a free-standing (100) film of 8 cation layers cut from tetragonal (P42/nmc) ZrO2, indexed on a 3.6 × 3.6 × 5.2 Å cell, with 1 × (O replaced by NH) on each face per 37 Å² cell; r2SCAN+rVV10 (remark: not checked against measurements; it may have no barrier to the lower form; only metastable); γ_surf (mean of both faces, relative to the crystal and free NH3 and H2O at 0 K) 2.25 J m-2; E_form referenced to monoclinic P21/c bulk and free molecular NH3 and H2O at 0 K 717.9 meV per cation; energy relative to the most stable structure found for this film 43 meV per cation
free-standing (110) slab of polar orthorhombic (Pca21) Hf0.5Zr0.5O2 with 8 cation layers, c-axis polarization, alternating hafnium and zirconium planes, H2O uptake of 5 per 37 Å² per side; one-shot HSE06 on r2SCAN+rVV10 orbitals and geometries (remark: the same calculation in r2SCAN+rVV10 missed its lab check); γ_surf (mean of both faces, relative to the crystal and free H2O at 0 K) -0.69 J m-2; adsorption energy per H2O relative to the bare film (negative if favorable) -1.050 eV